{"compound": "Th2SiP6O21", "space_group": "P-3c1", "method": "r2SCAN", "remark": "without LO-TO splitting", "highest zone-center phonon frequency [cm⁻¹]": 1286}
{"compound": "CuHfSi", "space_group": "Pnma", "method": "r2SCAN", "formation energy [eV per atom]": -0.64}
{"compound": "Sn2Ag2K", "space_group": "I4/mmm", "system": "wavelength: 633, thickness: 10", "method": "PBEsol, from the optical spectrum", "plasma energy of the free electrons [eV]": 5.00}
{"compound": "NaGaO2", "space_group": "I-42d", "method": "r2SCAN", "formation energy [eV per atom]": -2.05}
{"compound": "Nb2Rb3O6", "space_group": "I4/mmm", "method": "r2SCAN", "net magnetic moment [μB per atom]": 0.00}
{"compound": "zinc-blende ZnTe", "system": "start: r²SCAN", "method": "G0W0 from r2SCAN", "least direct gap by G0W0 from r2SCAN [eV]": 2.65, "excess of the least direct gap over the band gap by G0W0 from r2SCAN [eV]": 0.00, "experimental value": "band gap 2.25 eV (zinc blende)"}
{"compound": "Ag3SnF7", "space_group": "Cm", "method": "r2SCAN", "density [g/cm³]": 6.08, "energy above competing phases [meV/atom]": 28, "cohesive energy [eV/atom]": 3.51}
{"compound": "mercurous bromide", "space_group": "I4/mmm", "method": "HSE06+D3", "calculated least direct gap [eV]": 3.49, "density [g/cm³]": 7.86, "energy above competing phases [meV/atom]": -76, "experimental value": "density 7.51 g/cm³"}
{"compound": "SnZnLa", "space_group": "P6_3/mmc", "method": "a learned potential, harmonic, on a structure that the potential relaxed and DFT didn't", "lowest optical phonon at Γ (negative if imaginary) by a learned potential [cm⁻¹]": 30, "highest phonon at Γ without the LO shift by a learned potential [cm⁻¹]": 220, "lowest phonon among the waves that double the cell (negative if imaginary) by a learned potential [cm⁻¹]": 24, "most imaginary phonon (negative, or 0 if there is none) by a learned potential [cm⁻¹]": 0, "top of the phonon spectrum by a learned potential [cm⁻¹]": 222, "mean phonon frequency by a learned potential [cm⁻¹]": 117}
{"compound": "Nb3Na2KO9", "space_group": "P3c1", "method": "r2SCAN, of the electrons alone, at long wavelengths", "birefringence": 0.076, "refractive index": 2.213}
{"compound": "scandium oxychloride", "space_group": "Pmmn", "method": "r2SCAN+D4", "remark": "without LO-TO splitting", "highest zone-center phonon frequency [cm⁻¹]": 591}
{"compound": "SnLi", "space_group": "P2/m", "method": "r2SCAN", "share of sunlight that a flat surface absorbs [%]": 25, "plasmonic quality −ε1/ε2 at 800 nm": 1.08, "reflectance at 800 nm [%]": 71, "transmittance of daylight through a film 10 nm thick [%]": 21, "contrast of the reflectance between polarisations at 800 nm [points]": 44, "ratio of the second-greatest to the greatest of the three principal plasma energies": 0.84}
{"compound": "PtNbCa", "space_group": "F-43m", "method": "r2SCAN", "largest atomic moment [μB]": 1.27, "magnetisation [T]": 0.00, "size of the spin polarisation at Fermi level [%]": 0.0, "lead of parallel spins over the best other order [meV per magnetic atom]": -40}
{"compound": "BiAgOSe", "space_group": "P4/nmm", "method": "HSE06", "net magnetic moment [μB per atom]": 0.00}
{"compound": "CuCsO", "space_group": "Cmcm", "method": "HSE06", "calculated least direct gap [eV]": 2.25}
{"compound": "SnNaN", "space_group": "P6_3mc", "method": "an optimally tuned hybrid (PBE-based)", "tuned share of exact exchange at short range [%]": 13.3, "spread of the Wannier function that it's tuned on [Å²]": 3.34}
{"compound": "lithium zinc thiophosphate", "space_group": "I-4", "method": "r2SCAN", "remark": "without LO-TO splitting", "highest zone-center phonon frequency [cm⁻¹]": 548}
{"compound": "SnPb2Br6", "space_group": "C2/m", "method": "DD-RSH-CAM with spin-orbit coupling", "calculated band gap [eV]": 2.72}
{"compound": "Os2BeAl", "space_group": "Fm-3m", "method": "r2SCAN", "depth of absorption at 30.4 nm by TDDFT [nm]": 22.2, "depth of absorption at 58.4 nm by TDDFT [nm]": 7.2, "reflectance at 30.4 nm by TDDFT [%]": 1.1, "reflectance at 58.4 nm by TDDFT [%]": 33.9}
{"compound": "Rh2Ba", "space_group": "Fd-3m", "method": "r2SCAN+rVV10", "net magnetic moment [μB per atom]": 0.17}
{"compound": "MoTeO6", "space_group": "R-3", "method": "r2SCAN+rVV10", "density [g/cm³]": 5.64, "energy above competing phases [meV/atom]": 53, "cohesive energy [eV/atom]": 4.70}
{"compound": "TiLi3NaSe4", "space_group": "P-43m", "method": "r2SCAN+rVV10", "density [g/cm³]": 2.95, "energy above competing phases [meV/atom]": 38, "cohesive energy [eV/atom]": 3.75}
{"compound": "Si4OCl4", "space_group": "Pm", "method": "r2SCAN+D4", "density [g/cm³]": 2.05, "energy above competing phases [meV/atom]": 161}
{"compound": "Sr3As8P6", "space_group": "P2_1/c", "method": "HSE06", "calculated least direct gap [eV]": 1.98}